With rev-vdW-DF2, we obtain for a slab cut parallel to the (100) plane of Ti2RuSi2 (thickness ≈ 9 Å, indices referred to the ordered cell, V substituted for the outermost Ti) a density of states within about 0.2 eV of the Fermi energy of 0.825 states/eV per atom.

With LDA, we obtain for Mo4Cr (I4/m) a density of states within about 0.2 eV of the Fermi energy of 0.708 states/eV per atom.

Calculations on Pt2AgZn2 (P4/mbm) with HSEsol yield a density of states within about 0.2 eV of the Fermi energy of 0.219 states/eV per atom.

Calculations on the (110) surface of ZrIrCoZn (F-43m) (10.8 Å film) with HISS+SOC yield a density of states within about 0.2 eV of the Fermi energy of 0.296 states/eV per atom.

With AM05, we obtain for FeAlGe (001) (P4/nmm, tetragonal) (slab thickness = 21.9 Å) a density of states within about 0.2 eV of the Fermi energy of 0.576 states/eV per atom.

With r2SCAN-L, we obtain for Sr2PtZn (Amm2, orthorhombic) a density of states within about 0.2 eV of the Fermi energy of 0.561 states/eV per atom and a Fermi-surface average of vF of 4.511 10⁵ m/s.

With HSE06, we obtain for MoPt (101) (P4/mmm, tetragonal) (slab thickness = 4.5 Å) (remark: doubtful) a density of states within about 0.2 eV of the Fermi energy of 0.861 states/eV per atom.

With LDA, we obtain for Sr2NbO4 (100) (I4/mmm, tetragonal) (slab thickness = 10.0 Å) a density of states within about 0.2 eV of the Fermi energy of 0.439 states/eV per atom.

With r2SCAN+D3(BJ), we obtain for Sc2GaSn3 (001) (I4_1/amd, tetragonal) (slab thickness = 22.6 Å) a density of states within about 0.2 eV of the Fermi energy of 0.501 states/eV per atom.

Calculations on a slab cut parallel to the (110) plane of Ta2S3 (with a thickness of about 11 Å) with PBEsol yield a density of states within about 0.2 eV of the Fermi energy of 0.420 states/eV per atom.

Calculations on MgZrNi2 (Amm2, orthorhombic) with PBEsol yield a density of states within about 0.2 eV of the Fermi energy of 0.694 states/eV per atom, a Fermi-surface average of vF of 3.105 10⁵ m/s, a VRH shear modulus G of 37.70 GPa, a VRH-averaged elastic modulus E of 101.5 GPa, a νH of 0.346 and a polycrystalline longitudinal elastic wave velocity vl of 5.075 km/s.

With HISS, we obtain for Co2Pt2Cu3 (001) (C2/m, monoclinic) (slab thickness = 11.9 Å) a density of states within about 0.2 eV of the Fermi energy of 0.276 states/eV per atom, a spin polarisation in the vicinity of the Fermi level of -16.26 % and a highest spin magnetic moment among all atomic sites of 2.506 Bohr magnetons.

Calculations on Pd3InSn (C2/m, monoclinic) with HSE06 yield a density of states within about 0.2 eV of the Fermi energy of 0.254 states/eV per atom.

With GAM, we obtain for TiRhCoSn (F-43m) (remark: not the ground state) a density of states within about 0.2 eV of the Fermi energy of 0.420 states/eV per atom, a Fermi-surface average of vF of 1.591 10⁵ m/s, a spin polarisation in the vicinity of the Fermi level of -11.51 % and a highest spin magnetic moment among all atomic sites of 1.522 Bohr magnetons.

Calculations on the (100) surface of SrAu2Ag2 (I4/mmm) (8.3 Å film) with PBEsol (remark: doubtful) yield a density of states within about 0.2 eV of the Fermi energy of 0.451 states/eV per atom.

Calculations on CaRh2GaGe (100) (I4mm, tetragonal) (slab thickness = 8.3 Å) with PBEsol yield a density of states within about 0.2 eV of the Fermi energy of 0.593 states/eV per atom.

Calculations on a slab cut parallel to the (001) plane of Ni2Al5 (with a thickness of about 10 Å) with PBEsol yield a density of states within about 0.2 eV of the Fermi energy of 0.391 states/eV per atom.

With SG4, we obtain for the (110) surface of ScZrIrAg (F-43m) (9.3 Å film) a density of states within about 0.2 eV of the Fermi energy of 0.838 states/eV per atom.

With LDA, we obtain for Z-phase NbCrN a density of states within about 0.2 eV of the Fermi energy of 0.388 states/eV per atom.

Calculations on BaPd2P4 (100) (I4/mmm, tetragonal) (slab thickness = 6.8 Å) with rVV10 yield a density of states within about 0.2 eV of the Fermi energy of 0.230 states/eV per atom.

With r2SCAN, we obtain for a slab cut parallel to the (110) plane of SrCaPtAu (with a thickness of about 8 Å) (remark: doubtful) a density of states within about 0.2 eV of the Fermi energy of 0.408 states/eV per atom.

With r2SCAN, we obtain for the (110) surface of Y2PdGa (Fm-3m) (12.4 Å film) a density of states within about 0.2 eV of the Fermi energy of 0.721 states/eV per atom.

Calculations on Pt2NiAg (11-20) (R-3m, rhombohedral) (slab thickness = 8.2 Å) with BEEF-vdW yield a density of states within about 0.2 eV of the Fermi energy of 1.217 states/eV per atom, a spin polarisation in the vicinity of the Fermi level of -56.31 % and a highest spin magnetic moment among all atomic sites of 0.919 Bohr magnetons.

Calculations on a (111) film of DyAl3 (about 7 Å thick, with La for the outermost Dy) with PBEsol yield a density of states within about 0.2 eV of the Fermi energy of 1.203 states/eV per atom and a highest spin magnetic moment among all atomic sites of 4.763 Bohr magnetons.

Calculations on Mg6RhAg (100) (I4/mmm, tetragonal) (slab thickness = 11.4 Å) with HSE06 yield a density of states within about 0.2 eV of the Fermi energy of 0.351 states/eV per atom.

Calculations on the (11-20) surface of Nb4InC2P (P-6m2) (6.4 Å film) with PBEsol yield a density of states within about 0.2 eV of the Fermi energy of 0.648 states/eV per atom.

With AM05, we obtain for Ag5Se (10-10) (P-62m, hexagonal) (slab thickness = 8.7 Å) (remark: doubtful) a density of states within about 0.2 eV of the Fermi energy of 0.229 states/eV per atom.

With PBEsol, we obtain for Mn4Co3Ni (110) (P4/mmm, tetragonal) (slab thickness = 6.0 Å) a density of states within about 0.2 eV of the Fermi energy of 1.143 states/eV per atom, a spin polarisation in the vicinity of the Fermi level of 25.44 % and a highest spin magnetic moment among all atomic sites of 3.456 Bohr magnetons.

Calculations on the (110) surface of MgZrRhZn (F-43m) (9.1 Å film) with HSE06 yield a density of states within about 0.2 eV of the Fermi energy of 0.536 states/eV per atom.

With HSE06, we obtain for MgYPdAu (110) (F-43m, cubic) (slab thickness = 9.6 Å) a density of states within about 0.2 eV of the Fermi energy of 0.533 states/eV per atom.

Calculations on La6ZnIn5 (010) (Cmmm, orthorhombic) (slab thickness = 16.4 Å) with AM05 (remark: doubtful: the cells may differ in a second way, such as a distortion that only some of them made, so their differences needn't come from the stated change) yield a density of states within about 0.2 eV of the Fermi energy of 0.705 states/eV per atom.

With PBEsol, we obtain for a slab cut parallel to the (10-10) plane of InBiO2 (thickness ≈ 9 Å, indices referred to the ordered cell, Au substituted for the outermost Bi) (remark: doubtful) a density of states within about 0.2 eV of the Fermi energy of 0.162 states/eV per atom.